Computed values

Task: estimate the PBEsol on rescaled r2SCAN geometries result for the F–vacancy complex in vanadium metal [No. 229] (vacancies in thermal equilibrium, HF and H2 partial pressures of 1 bar each, neglecting compound formation) (remark: not checked against measurements; run without spin, though r2SCAN would give the crystal moments).
Answer: log₁₀ c_eq (dissolved F atoms per host atom, T = 100 °C) -28.6, log₁₀ c_eq (dissolved F atoms per host atom, T = 400 °C) -17.6 and log₁₀ c_eq (dissolved F atoms per host atom, T = 800 °C) -12.4

Task: estimate the RPBE on rescaled r2SCAN geometries result for the F–vacancy complex in gold [No. 225] (vacancies in thermal equilibrium, HF and H2 partial pressures of 1 bar each, neglecting compound formation) (remark: not checked against measurements; it has a very soft mode at the vacancy, so its vibrations are rough).
Answer: log₁₀ c_eq (dissolved F atoms per host atom, T = 100 °C) -28.4, log₁₀ c_eq (dissolved F atoms per host atom, T = 400 °C) -16.9 and log₁₀ c_eq (dissolved F atoms per host atom, T = 800 °C) -11.5

Task: estimate the r²SCAN result for interstitial F in NbB2 [P6/mmm] (under 1 bar each of HF and H2, if no compound forms) (remark: not checked against measurements; the real crystal is probably full of vacancies, unlike this ideal one).
Answer: log₁₀ c_eq (dissolved F atoms per host atom, T = 100 °C) -86.9, log₁₀ c_eq (dissolved F atoms per host atom, T = 400 °C) -50.4 and log₁₀ c_eq (dissolved F atoms per host atom, T = 800 °C) -33.4

Q: What does PBEsol on rescaled r2SCAN geometries give for interstitial F in VC [Fm-3m] (F takes a site of C and pushes that atom out, under 1 bar each of HF and H2, if no compound forms) (remark: not checked against measurements; run without spin, though r2SCAN would give the crystal moments)?
A: The log₁₀ c_eq (dissolved F atoms per host atom, T = 100 °C) is -43.6, the log₁₀ c_eq (dissolved F atoms per host atom, T = 400 °C) is -25.9 and the log₁₀ c_eq (dissolved F atoms per host atom, T = 800 °C) is -17.6.